Simulation summary

trigonal Au2CaSrP2 (space group No. 164) by PET-OMAD-S (machine-learned potential) -> lowest Γ-point phonon frequency excluding acoustic modes (imaginary reported as negative) 58.81 cm⁻¹
D03 Fe3Ge, [111] axis strained uniaxially by +2.4% by r²SCAN -> lowest Γ-point phonon frequency excluding acoustic modes (imaginary reported as negative) 172.2 cm⁻¹
BaB2PbO6 (space group R-3) by HISS -> lowest Γ-point phonon frequency excluding acoustic modes (imaginary reported as negative) 85.99 cm⁻¹
tetragonal Ir2CaSiGe (space group No. 107), (100) plane strained biaxially by +2%, remaining dimensions unchanged by r²SCAN -> lowest Γ-point phonon frequency excluding acoustic modes (imaginary reported as negative) 117.4 cm⁻¹
rhombohedral MoVTi6C4 (space group No. 160) by GGA-PBEsol -> lowest Γ-point phonon frequency excluding acoustic modes (imaginary reported as negative) 188.8 cm⁻¹, phonon contribution to the basal-plane electrical resistivity at 300 K 57.67 uOhm cm, phonon-limited electrical resistivity ρ_c at 300 K 70.55 uOhm cm, electron-phonon mass enhancement parameter λ 0.509, electronic mean free path at T = 300 K 2.691 nm
tetragonal Ru2LaSi2N (space group No. 139), [110] axis strained by +3%, remaining dimensions unchanged by HSE06 -> lowest Γ-point phonon frequency excluding acoustic modes (imaginary reported as negative) -46.98 cm⁻¹
tetragonal GaInAg2Se4 (space group No. 121) by GGA-PBEsol -> lowest Γ-point phonon frequency excluding acoustic modes (imaginary reported as negative) 32.06 cm⁻¹
rhombohedral BiSbSe3 (space group No. 160), under an applied pressure of 3 GPa by LDA -> lowest Γ-point phonon frequency excluding acoustic modes (imaginary reported as negative) 57.86 cm⁻¹
hexagonal Ag2AuPt (space group No. 187) by GGA-PBEsol -> lowest Γ-point phonon frequency excluding acoustic modes (imaginary reported as negative) 38.17 cm⁻¹, phonon contribution to the basal-plane electrical resistivity at 300 K 3.008 uOhm cm, phonon-limited electrical resistivity ρ_c at 300 K 4.271 uOhm cm, electron-phonon mass enhancement parameter λ 0.179, electronic mean free path at T = 300 K 34.87 nm
hexagonal RhIr (space group No. 187) by HISS -> lowest Γ-point phonon frequency excluding acoustic modes (imaginary reported as negative) 139.5 cm⁻¹
BeHgSn2As4 (space group I-42m) by r²SCAN -> lowest Γ-point phonon frequency excluding acoustic modes (imaginary reported as negative) 46.22 cm⁻¹
orthorhombic TiY3N4 (space group No. 65) by GGA-PBEsol -> lowest Γ-point phonon frequency excluding acoustic modes (imaginary reported as negative) 82.91 cm⁻¹
Gd2Ni2Sn (space group Immm) by GGA-PBEsol -> lowest Γ-point phonon frequency excluding acoustic modes (imaginary reported as negative) 101.8 cm⁻¹
tetragonal AlAg2Pd2 (space group No. 139) by EAM (force field) (remark: doubtful: it relaxed to a cell whose proportions differ from the given one's by over 8%) -> lowest Γ-point phonon frequency excluding acoustic modes (imaginary reported as negative) 63.82 cm⁻¹
B19 IrW, (001) plane strained biaxially by +1.6%, remaining dimensions unchanged by HSE06 -> lowest Γ-point phonon frequency excluding acoustic modes (imaginary reported as negative) 41.50 cm⁻¹
tetragonal BiTe3 (space group No. 123) by r²SCAN -> lowest Γ-point phonon frequency excluding acoustic modes (imaginary reported as negative) 40.55 cm⁻¹